LAK on r2SCAN geometries run on amorphous InGaO_x (In/Ga = 1/5), Ga atom (neighbours O at 1.85, 1.88, 1.92 and 2.00 Å; nearest metal Ga at 3.18 Å; 1.77 Å from the defect) at an O vacancy (charge +1; the missing O was bonded to 1 In and 2 Ga; nearest metals Ga at 1.8 Å, In at 2.0 Å, Ga at 2.5 Å, Ga at 3.4 Å and Ga at 3.5 Å) (remark: a learned potential made the glass) finished: net s spin on the atom (in its PAW sphere) = 0.024 electrons, net p spin on the atom (in its PAW sphere) = 0.016 electrons, net d spin on the atom (in its PAW sphere) = 0.004 electrons
LAK on r2SCAN geometries run on amorphous InGaZnO4 of low density (5.24 g/cm³), Ga atom (neighbours O at 1.92, 1.94 and 1.96 Å; nearest metal Zn at 3.09 Å; 1.81 Å from the defect) with the most spin in its sphere at an O vacancy holding one H (charge 0; as H on metal; the missing O was bonded to 2 Ga and 1 Zn; nearest metals Ga at 1.8 Å, Ga at 2.0 Å, Zn at 2.3 Å, In at 3.4 Å and In at 3.9 Å) (remark: a learned potential made the glass; it may ionize in a larger cell; this form is never the stable one in HSE06) finished: net s spin on the atom (in its PAW sphere) = 0.213 electrons, net p spin on the atom (in its PAW sphere) = 0.112 electrons, net d spin on the atom (in its PAW sphere) = -0.005 electrons
HSE06 on r2SCAN geometries run on amorphous oxide with a metal composition of In:Ga:Zn = 1:1:2, Zn atom (neighbours O at 1.97, 1.98 and 2.01 Å; nearest metal Zn at 2.74 Å; 1.86 Å from the defect) with the most spin in its sphere at an O vacancy (charge +1; the missing O was bonded to 1 In, 1 Ga and 2 Zn; nearest metals Zn at 1.9 Å, Zn at 1.9 Å, In at 2.2 Å, Ga at 2.9 Å and Ga at 3.6 Å) (remark: a learned potential made the glass; it may ionize in a larger cell; this form is never the stable one in HSE06) finished: net s spin on the atom (in its PAW sphere) = 0.058 electrons, net p spin on the atom (in its PAW sphere) = 0.050 electrons, net d spin on the atom (in its PAW sphere) = 0.007 electrons
HSE06 on r2SCAN geometries run on amorphous oxide with a metal composition of In:Ga:Zn = 1:2:1, O atom (neighbours Ga at 1.86 Å (which has 3 O), Zn at 1.96 Å (4 O), In at 2.17 Å (6 O); 3.42 Å from the defect) at an O vacancy holding one H (charge 0; as H on metal; the missing O was bonded to 2 In and 1 Ga; nearest metals Zn at 1.7 Å, Ga at 1.9 Å, In at 2.4 Å, In at 2.5 Å and In at 3.8 Å) (remark: a learned potential made the glass; it may ionize in a larger cell; this form is never the stable one in HSE06) finished: net s spin on the atom (in its PAW sphere) = 0.009 electrons, net p spin on the atom (in its PAW sphere) = 0.053 electrons
HSE06 on r2SCAN geometries run on amorphous oxide with a metal composition of In:Ga:Zn = 1:3:6, O atom (neighbours Ga at 1.85 Å (which has 4 O), Ga at 1.87 Å (4 O), Zn at 2.02 Å (5 O); 2.61 Å from the defect) at interstitial H (charge 0; as H on metal; nearest metals Zn at 1.8 Å, Ga at 2.8 Å, Zn at 2.9 Å, Zn at 3.0 Å and Zn at 3.2 Å) (remark: a learned potential made the glass; the structure isn't a minimum in HSE06; this form is never the stable one in HSE06) finished: net s spin on the atom (in its PAW sphere) = 0.003 electrons, net p spin on the atom (in its PAW sphere) = 0.040 electrons
r2SCAN meta-GGA run on amorphous GaZnO_x (Ga/Zn = 1/1), Ga atom (neighbours O at 1.92, 1.96, 2.02, 2.08, 2.10 and 2.21 Å; nearest metal Zn at 2.96 Å; 4.66 Å from the defect) at an O vacancy (charge +1; the missing O was bonded to 1 Ga and 2 Zn; nearest metals Zn at 1.7 Å, Ga at 1.9 Å, Zn at 2.1 Å, Ga at 3.1 Å and Ga at 3.4 Å) (remark: a learned potential made the glass; this form is never the stable one in HSE06) finished: net s spin on the atom (in its PAW sphere) = 0.001 electrons, net p spin on the atom (in its PAW sphere) = 0.001 electrons, net d spin on the atom (in its PAW sphere) = 0.000 electrons
HSE06 on r2SCAN geometries run on amorphous InZnO_x (In/Zn = 1/3), In atom (neighbours O at 2.08, 2.09, 2.15, 2.16 and 2.33 Å; nearest metal Zn at 3.11 Å; 3.46 Å from the defect) at interstitial H (charge 0; as H on metal; nearest metals Zn at 1.7 Å, Zn at 1.8 Å, Zn at 2.5 Å, Zn at 2.8 Å and Zn at 2.8 Å) (remark: a learned potential made the glass; the structure isn't a minimum in HSE06; this form is never the stable one in HSE06) finished: net s spin on the atom (in its PAW sphere) = -0.001 electrons, net p spin on the atom (in its PAW sphere) = -0.001 electrons, net d spin on the atom (in its PAW sphere) = 0.000 electrons
HSE06 on r2SCAN geometries run on amorphous oxide with a metal composition of In:Ga:Zn = 2:3:1, O atom (neighbours Ga at 1.84 Å (which has 4 O), In at 2.12 Å (4 O), In at 2.24 Å (6 O); 3.26 Å from the defect) at an O vacancy (charge +1; the missing O was bonded to 2 In and 1 Ga; nearest metals In at 1.7 Å, Ga at 1.8 Å, In at 2.5 Å, Ga at 2.9 Å and Zn at 3.0 Å) (remark: a learned potential made the glass; this form is never the stable one in HSE06) finished: net s spin on the atom (in its PAW sphere) = 0.006 electrons, net p spin on the atom (in its PAW sphere) = 0.075 electrons
LAK on r2SCAN geometries run on amorphous Ga-Zn oxide (Ga:Zn = 1:5), Zn atom (neighbours O at 1.91, 1.94, 2.21 and 2.21 Å; nearest metal Zn at 2.81 Å; 2.09 Å from the defect) at an O vacancy (charge +1; the missing O was bonded to 4 Zn; nearest metals Zn at 2.0 Å, Zn at 2.0 Å, Zn at 2.1 Å, Zn at 2.2 Å and Zn at 2.8 Å) (remark: a learned potential made the glass; it may ionize in a larger cell; this form is never the stable one in HSE06) finished: net s spin on the atom (in its PAW sphere) = 0.021 electrons, net p spin on the atom (in its PAW sphere) = 0.020 electrons, net d spin on the atom (in its PAW sphere) = 0.012 electrons
r2SCAN meta-GGA run on amorphous InZnO_x (In/Zn = 1/2), In atom (neighbours O at 2.05, 2.07, 2.15 and 2.18 Å; nearest metal In at 3.14 Å; 5.0 Å from the defect) at an O vacancy holding one H (charge 0; as H on metal; the missing O was bonded to 1 In and 2 Zn; nearest metals Zn at 1.8 Å, Zn at 2.0 Å, In at 2.1 Å, In at 3.2 Å and Zn at 3.3 Å) (remark: a learned potential made the glass; it may ionize in a larger cell; this form is never the stable one in HSE06) finished: net s spin on the atom (in its PAW sphere) = 0.044 electrons, net p spin on the atom (in its PAW sphere) = 0.037 electrons, net d spin on the atom (in its PAW sphere) = 0.015 electrons
r2SCAN meta-GGA run on amorphous oxide with a metal composition of In:Ga:Zn = 4:2:3, In atom (neighbours O at 2.06, 2.10, 2.11, 2.13 and 2.20 Å; nearest metal In at 3.13 Å; 5.08 Å from the defect) at an O vacancy (charge +1; the missing O was bonded to 1 In, 1 Ga and 1 Zn; nearest metals Ga at 1.9 Å, Zn at 2.3 Å, In at 2.6 Å, Zn at 3.0 Å and In at 3.5 Å) (remark: a learned potential made the glass; it may ionize in a larger cell; this form is never the stable one in HSE06) finished: net s spin on the atom (in its PAW sphere) = 0.002 electrons, net p spin on the atom (in its PAW sphere) = 0.001 electrons, net d spin on the atom (in its PAW sphere) = 0.000 electrons
LAK on r2SCAN geometries run on amorphous oxide with a metal composition of In:Ga:Zn = 2:1:2, In atom (neighbours O at 2.09, 2.14, 2.17, 2.18, 2.29 and 2.29 Å; nearest metal Ga at 3.10 Å; 4.94 Å from the defect) at an O vacancy (charge +1; the missing O was bonded to 1 In, 1 Ga and 1 Zn; nearest metals Ga at 1.9 Å, Zn at 2.1 Å, Zn at 2.6 Å, In at 3.0 Å and Ga at 3.7 Å) (remark: a learned potential made the glass; this form is never the stable one in HSE06) finished: net s spin on the atom (in its PAW sphere) = 0.003 electrons, net p spin on the atom (in its PAW sphere) = 0.003 electrons, net d spin on the atom (in its PAW sphere) = 0.001 electrons
r2SCAN meta-GGA run on amorphous In-Ga-Zn oxide (In:Ga:Zn = 1:3:2), In atom (neighbours O at 2.04, 2.13, 2.15 and 2.52 Å; nearest metal Ga at 2.92 Å; 2.04 Å from the defect) with the most spin in its sphere at an O vacancy (charge +1; the missing O was bonded to 2 In, 1 Ga and 1 Zn; nearest metals In at 2.0 Å, In at 2.0 Å, Ga at 2.2 Å, Zn at 2.5 Å and Zn at 3.6 Å) (remark: a learned potential made the glass; this form is never the stable one in HSE06) finished: net s spin on the atom (in its PAW sphere) = 0.124 electrons, net p spin on the atom (in its PAW sphere) = 0.072 electrons, net d spin on the atom (in its PAW sphere) = 0.004 electrons
LAK on r2SCAN geometries run on amorphous oxide with a metal composition of In:Ga:Zn = 3:1:2, In atom (neighbours O at 2.05, 2.13, 2.17 and 2.18 Å; H at 1.84 Å; nearest metal Zn at 3.05 Å; 1.84 Å from the defect) at an O vacancy holding one H (charge 0; as H on metal; the missing O was bonded to 3 In; nearest metals In at 2.0 Å, In at 2.2 Å, In at 2.4 Å, Zn at 3.4 Å and Zn at 3.5 Å) (remark: a learned potential made the glass; it may ionize in a larger cell; this form is never the stable one in HSE06) finished: net s spin on the atom (in its PAW sphere) = 0.028 electrons, net p spin on the atom (in its PAW sphere) = 0.031 electrons, net d spin on the atom (in its PAW sphere) = 0.003 electrons
r2SCAN meta-GGA run on amorphous GaZnO_x (Ga/Zn = 2/1), O atom (neighbours Ga at 1.85 Å (which has 4 O), Zn at 1.91 Å (4 O), Ga at 1.92 Å (5 O); 2.63 Å from the defect) at an O vacancy (charge +1; the missing O was bonded to 3 Ga; nearest metals Ga at 1.9 Å, Ga at 2.1 Å, Ga at 2.4 Å, Ga at 2.8 Å and Zn at 3.1 Å) (remark: a learned potential made the glass; this form is never the stable one in HSE06) finished: net s spin on the atom (in its PAW sphere) = 0.005 electrons, net p spin on the atom (in its PAW sphere) = 0.062 electrons
r2SCAN meta-GGA run on amorphous Ga2O3, Ga atom (neighbours O at 1.82, 1.84, 1.92 and 2.04 Å; nearest metal Ga at 2.83 Å; 1.94 Å from the defect) at an O vacancy (charge +1; the missing O was bonded to 2 Ga; nearest metals Ga at 1.8 Å, Ga at 1.9 Å, Ga at 2.6 Å, Ga at 3.6 Å and Ga at 3.6 Å) (remark: a learned potential made the glass; the structure isn't a minimum in HSE06; this form is never the stable one in HSE06) finished: net s spin on the atom (in its PAW sphere) = 0.013 electrons, net p spin on the atom (in its PAW sphere) = 0.032 electrons, net d spin on the atom (in its PAW sphere) = 0.010 electrons
LAK on r2SCAN geometries run on amorphous oxide with a metal composition of In:Ga:Zn = 1:4:1, In atom (neighbours O at 2.11, 2.12 and 2.16 Å; nearest metal Ga at 3.35 Å; 1.6 Å from the defect) with the most spin in its sphere at an O vacancy (charge +1; the missing O was bonded to 1 In and 2 Ga; nearest metals In at 1.6 Å, Ga at 2.6 Å, Ga at 3.1 Å, Zn at 3.3 Å and Ga at 3.4 Å) (remark: a learned potential made the glass; this form is never the stable one in HSE06) finished: net s spin on the atom (in its PAW sphere) = 0.225 electrons, net p spin on the atom (in its PAW sphere) = 0.093 electrons, net d spin on the atom (in its PAW sphere) = -0.006 electrons
LAK on r2SCAN geometries run on amorphous oxide with a metal composition of In:Ga:Zn = 2:1:3, O atom (neighbours In at 2.13 Å (which has 5 O), In at 2.16 Å (6 O), In at 2.20 Å (4 O), In at 2.32 Å (5 O); 3.13 Å from the defect) at an O vacancy (charge +1; the missing O was bonded to 3 In and 1 Zn; nearest metals Zn at 1.9 Å, In at 2.1 Å, In at 2.6 Å, In at 2.6 Å and In at 3.2 Å) (remark: a learned potential made the glass; it may ionize in a larger cell; this form is never the stable one in HSE06) finished: net s spin on the atom (in its PAW sphere) = 0.006 electrons, net p spin on the atom (in its PAW sphere) = 0.050 electrons
LAK on r2SCAN geometries run on amorphous In-Ga-Zn oxide (In:Ga:Zn = 5:1:6), O atom (neighbours Zn at 2.02 Å (which has 4 O), Zn at 2.03 Å (4 O), In at 2.21 Å (6 O), In at 2.31 Å (5 O); 3.19 Å from the defect) at an O vacancy (charge +1; the missing O was bonded to 2 In and 2 Zn; nearest metals In at 2.0 Å, Zn at 2.0 Å, In at 2.5 Å, Zn at 2.7 Å and Zn at 3.1 Å) (remark: a learned potential made the glass; it may ionize in a larger cell; this form is never the stable one in HSE06) finished: net s spin on the atom (in its PAW sphere) = 0.006 electrons, net p spin on the atom (in its PAW sphere) = 0.034 electrons
HSE06 on r2SCAN geometries run on amorphous InZnO_x (In/Zn = 1/5), Zn atom (neighbours O at 1.90, 1.95 and 2.09 Å; nearest metal Zn at 2.66 Å; 1.29 Å from the defect) with the most spin in its sphere at an O vacancy (charge +1; the missing O was bonded to 1 In and 3 Zn; nearest metals Zn at 1.3 Å, Zn at 1.7 Å, Zn at 2.3 Å, In at 2.6 Å and Zn at 3.3 Å) (remark: a learned potential made the glass; it may ionize in a larger cell; this form is never the stable one in HSE06) finished: net s spin on the atom (in its PAW sphere) = 0.063 electrons, net p spin on the atom (in its PAW sphere) = 0.052 electrons, net d spin on the atom (in its PAW sphere) = 0.007 electrons